DFT results

Compound, Symmetry, System, Theory, Remark, Result
hexagonal BaSn3, P63/mmc, "(0001) surface, t_film = 10.8 Å", DFT (r2SCAN), doubtful, electronic DOS in a window of about ±0.2 eV centered on the Fermi energy 0.285 states/eV per atom
orthorhombic Ge2Si2TaTi, F222, "(110) surface, t_film = 8.5 Å", DFT (LDA), -, electronic DOS in a window of about ±0.2 eV centered on the Fermi energy 0.638 states/eV per atom
AlNi, -, "slab cut parallel to the (110) plane, ~10 Å thick", WC, -, electronic DOS in a window of about ±0.2 eV centered on the Fermi energy 0.496 states/eV per atom
orthorhombic SiTi, Cmmm, "(010) surface, t_film = 8.3 Å", PW91, -, electronic DOS in a window of about ±0.2 eV centered on the Fermi energy 0.846 states/eV per atom
theta-Al2Cu, -, "(100) surface, t_film = 9.0 Å", DFT (r2SCAN), doubtful, electronic DOS in a window of about ±0.2 eV centered on the Fermi energy 0.347 states/eV per atom
cubic AgLiMg2, Fm-3m, "(110) surface, t_film = 4.7 Å", r²SCAN+rVV10, -, electronic DOS in a window of about ±0.2 eV centered on the Fermi energy 0.548 states/eV per atom
CuO, P63mc, "(10-10) surface, 8.1 Å film", DFT (LDA), -, electronic DOS in a window of about ±0.2 eV centered on the Fermi energy 1.056 states/eV per atom
hexagonal Pd2Si, -, "(10-10) surface, t_film = 5.6 Å", DFT-PBEsol, doubtful, electronic DOS in a window of about ±0.2 eV centered on the Fermi energy 0.303 states/eV per atom
PdNiSi2, P21, "(001) surface, 13.9 Å film", DFT-PBE, -, electronic DOS in a window of about ±0.2 eV centered on the Fermi energy 0.407 states/eV per atom
hexagonal C2MoW, P-6m2, -, DFT-PBEsol, -, electronic DOS in a window of about ±0.2 eV centered on the Fermi energy 0.182 states/eV per atom; mean carrier speed at the Fermi energy 5.432 10⁵ m/s
orthorhombic B2Ru, -, -, WC, -, electronic DOS in a window of about ±0.2 eV centered on the Fermi energy 0.211 states/eV per atom
AgSc, -, "(110) film, about 7 Å thick, with Zn for the outermost Sc", DFT-PBE, -, electronic DOS in a window of about ±0.2 eV centered on the Fermi energy 0.594 states/eV per atom
orthorhombic FeSb2, Pnnm, "(010) surface, t_film = 9.6 Å", DFT (r2SCAN), doubtful, electronic DOS in a window of about ±0.2 eV centered on the Fermi energy 0.308 states/eV per atom
trigonal FeMnTe2, P-3m1, "(10-10) surface, t_film = 14.1 Å", DFT (LDA), -, electronic DOS in a window of about ±0.2 eV centered on the Fermi energy 0.813 states/eV per atom; DOS spin polarization near EF -9.24 %; highest spin magnetic moment among all atomic sites 3.404 Bohr magnetons
orthorhombic CoFe2Ni, Pmmm, "(110) surface, t_film = 4.0 Å", DFT-PBEsol, -, electronic DOS in a window of about ±0.2 eV centered on the Fermi energy 1.019 states/eV per atom; DOS spin polarization near EF -60.28 %; highest spin magnetic moment among all atomic sites 2.765 Bohr magnetons
half-Heusler LuPtBi, F-43m, "(110) surface, 4.7 Å film", DFT-PBE, doubtful, electronic DOS in a window of about ±0.2 eV centered on the Fermi energy 0.170 states/eV per atom
Mo, Im-3m, "(110) surface, 8.9 Å film", r²SCAN+rVV10, -, electronic DOS in a window of about ±0.2 eV centered on the Fermi energy 0.868 states/eV per atom
CrB-type CaSi, Cmcm, -, rVV10, -, electronic DOS in a window of about ±0.2 eV centered on the Fermi energy 0.442 states/eV per atom; mean carrier speed at the Fermi energy 3.694 10⁵ m/s
cubic AlMn3, Fm-3m, -, WC, "not the ground state; doubtful: the run may have ended in a false, metastable or unconverged electronic or spin state", electronic DOS in a window of about ±0.2 eV centered on the Fermi energy 1.403 states/eV per atom; mean carrier speed at the Fermi energy 1.561 10⁵ m/s; DOS spin polarization near EF 24.99 %; highest spin magnetic moment among all atomic sites 0.879 Bohr magnetons
trigonal AuCuSn2, P-3m1, -, optB86b-vdW, -, electronic DOS in a window of about ±0.2 eV centered on the Fermi energy 0.327 states/eV per atom; mean carrier speed at the Fermi energy 11.48 10⁵ m/s
rhombohedral CuTa, R-3m, "(11-20) surface, t_film = 6.9 Å", DFT-PBEsol, doubtful, electronic DOS in a window of about ±0.2 eV centered on the Fermi energy 0.819 states/eV per atom
cubic In3La, Pm-3m, "(111) surface, t_film = 5.4 Å", DFT-PBEsol, -, electronic DOS in a window of about ±0.2 eV centered on the Fermi energy 0.534 states/eV per atom
Heusler Ag2LiSn, -, "(110) surface, t_film = 6.9 Å", DFT-PBEsol, -, electronic DOS in a window of about ±0.2 eV centered on the Fermi energy 0.396 states/eV per atom
2H-S2Ta, -, -, PBE+D3(BJ), -, electronic DOS in a window of about ±0.2 eV centered on the Fermi energy 0.747 states/eV per atom